## WMoTe$_{4}$ (P-6m2, no. 187), point defect $\mathrm{Se_{Te}}$ (next to 3 Mo), sublattice concentration 1/16
HSE06@PBE results
calculated width of the largest electronic gap close to E$_{F}$: 1.151 eV
calculated energy of the lowest unoccupied state relative to the highest occupied state: 1.151 eV

## KTlTe$_{2}$ (I4/mcm, no. 140), point defect $\mathrm{I_{Te}}$, sublattice concentration 1/16
r2SCAN results
calculated width of the largest electronic gap close to E$_{F}$: 0.251 eV
calculated energy of the lowest unoccupied state relative to the highest occupied state: 0.000 eV